Simulation summary

Compound, Space group, System, Theory, Remark, E_form (EF at midgap) [eV]
ordered Ga0.5Al1.5O3, R-3, "vacancy on the O sublattice (V_{O}), site 18f at 0.0 0.31 0.13, in the growth that favours it most", r2SCAN with HSE06 band edges, further charges may be stable, 2.98
ordered CdTe0.875Se0.125, F-43m, "H interstitial defect (H_{i}), in the growth that favours it most", r2SCAN+rVV10 with HSE06 band edges, -, 1.66
C22H24N4O4Zn, P-1, "Cl on O's site, site 2i at 0.16 0.16 0.03, in equilibrium with the phases into which the crystal would decompose", r2SCAN+rVV10 with HSE06 band edges, further charges may be stable, 2.34
Cu2ZnSiSe2S2, C2, "vacancy on the S sublattice (V_{S}), in the growth that favours it most", r2SCAN with HSE06 band edges, further charges may be stable, 1.92
Ca9CdO10, C2/m, "interstitial Cd (Cd_{i}), in the growth that favours it most", r2SCAN with HSE06 band edges, further charges may be stable, 6.45
SrMgB2O5, P21/c, "Mg on Sr's site, in the growth that favours it most", r2SCAN with HSE06 band edges, -, 1.54
argyrodite Ag7PS6, -, "Br substitutional on S (Br_{S}), site 4a at 0.97 0.97 0.97, in the growth that favours it most", r2SCAN with HSE06 band edges, -, 0.27
BiIn₃S₄, #9, "erbium substituting for indium, Wyckoff position 4a at (0.28, 0.08, 0.63), chemical potentials most favourable to the defect", r2SCAN+rVV10 with HSE06 band edges, further charges may be stable, 0.55
SrCaTeSe, R3m, "Li substitutional on Ca (Li_{Ca}), in the growth that favours it most", r2SCAN+rVV10 with HSE06 band edges, further charges may be stable, 0.11
Ag2CdSnSeS3, Cm, "vacancy on the Sn sublattice (V_{Sn}), in the growth that favours it most", r2SCAN+rVV10 with HSE06 band edges, -, 2.65
M'-LuTaO4, P2/c, "interstitial O, in the growth that favours it most", r2SCAN with HSE06 band edges, -, 2.08
KLi4NbO5, P-1, "Mg on Li's site, site 2i at 0.16 -0.0 0.38, in the growth that favours it most", r2SCAN with HSE06 band edges, -, -0.11
Ag2ZnSnS4, I-42m, "N substitutional on S (N_{S}), in the growth that favours it most", r2SCAN with HSE06 band edges, -, 3.34
La3SbO3, C2/m, "interstitial O, in the growth that favours it most", r2SCAN with HSE06 band edges, further charges may be stable, -0.62
Ga2AlN3, Imm2, "C on N's site, site 4d at 0 0.16 0.76, in the growth that favours it most", r2SCAN with HSE06 band edges, -, 2.34
ordered Cd0.25Zn0.75O, Pmn2_1, "vacancy on the O sublattice (V_{O}), site 2a at 0 0.8 0.13, in the growth that favours it most", r2SCAN with HSE06 band edges, further charges may be stable, 0.23
MgSi2B12, Pnma, "vacancy on the Mg sublattice (V_{Mg}), in the growth that favours it most", r2SCAN with HSE06 band edges, further charges may be stable, 0.17
IrSiS, P21/c, "Cl on S's site, in the growth that favours it most", r2SCAN with HSE06 band edges, further charges may be stable, 1.82
Tl3Cu3Ta2S8, C2, "N substitutional on S (N_{S}), site 4c at 0.17 1.0 0.93, in the growth that favours it most", r2SCAN+rVV10 with HSE06 band edges, further charges may be stable, 1.89
SrIn2O4, Pnma, "N on O's site, site 4c at 0.29 0.25 0.83, in the growth that favours it most", r2SCAN with HSE06 band edges, further charges may be stable, 2.68
Ga4SbAs3, P-43m, "Ga vacancy, in the growth that favours it most", r2SCAN+rVV10 with HSE06 band edges, further charges may be stable, 2.46
xenotime-type ScAsO4, -, "antisite Sc on the As sublattice (Sc_{As}), in the growth that favours it most", r2SCAN with HSE06 band edges, -, 3.49
Li2TaNbO6, R3, "F substitutional on O (F_{O}), site 9b at 0.05 0.34 0.78, in the growth that favours it most", r2SCAN with HSE06 band edges, further charges may be stable, -0.84
Ba2AlSbSe5, Cmc2_1, "vacancy on the Al sublattice (V_{Al}), in the growth that favours it most", r2SCAN+rVV10 with HSE06 band edges, further charges may be stable, 0.31